Computed values

| formula | symmetry | method | ΔH_f [eV per atom] |
|---|---|---|---|
| Mg5Zn2Ga5 | C2/m | DFT-r2SCAN | -0.10 |
| Ca5LaZn6 | Cmmm | DFT-r2SCAN | -0.26 |
| CaHfNi4Si4 | P4/mmm | DFT-r2SCAN | -0.70 |
| Y9C4OI8 | Pmmn | r²SCAN+rVV10 | -1.43 |
| BaMnSe2 | P21/c | r²SCAN+rVV10 | -1.65 |
| La3SbPN | P21/m | r²SCAN+rVV10 | -1.57 |
| RhPdPt2 | R-3m | DFT-r2SCAN | -0.03 |
| Li7Cu2N3 | R-3m | DFT-r2SCAN | -0.40 |
| quadruple perovskite YCu3Mn4O12 | - | r²SCAN+U | -1.86 |
| TiIrAu | C2/m | DFT-r2SCAN | -0.59 |
| Pd5AgGa3 | P63/mcm | DFT-r2SCAN | -0.52 |
| Zr5ZnSi3 | P63/mcm | DFT-r2SCAN | -0.74 |
| Ba2Se | P-3m1 | r²SCAN+rVV10 | -1.51 |
| FeNiPt | Cc | DFT-r2SCAN | -0.19 |
| C10H18O3 | P-1 | r²SCAN+rVV10 | -0.35 |
| La2Au5Al8Si2 | Cmmm | DFT-r2SCAN | -0.67 |
| C12H18BBrN3P | P-1 | r²SCAN+rVV10 | -0.04 |
| MnIrCuGa | F-43m | DFT-r2SCAN | -0.29 |
| Hf8Co3Pd | C222 | DFT-r2SCAN | -0.25 |
| NpTa3O10 | Fddd | DFT-r2SCAN | -3.19 |
| CsRh(SeO4)2 | P-3 | DFT-r2SCAN | -0.97 |
| HfTiAg | P4/nmm | DFT-r2SCAN | -0.04 |
| NbP2Se6 | P1 | r²SCAN+rVV10 | -0.35 |
| BaAgMgCl6 | C2 | r²SCAN+rVV10 | -1.88 |
| LaPdBi | P63mc | r²SCAN+rVV10 | -1.05 |
| Ba4IrGa3 | Pmm2 | DFT-r2SCAN | -0.43 |
| Ca2Ge2Si | C2/m | DFT-r2SCAN | -0.54 |
| Fe21Al2B6 | Fm-3m | DFT-r2SCAN | -0.16 |
| C6H14N2O2Si | P-1 | r²SCAN+rVV10 | -0.22 |
| La4CSeS2 | P2/m | r²SCAN+rVV10 | -1.85 |
| Mn5Fe(PO4)6 | P1 | r²SCAN+U | -2.27 |
| Nd2NI3 | C2/m | r²SCAN+rVV10 | -1.70 |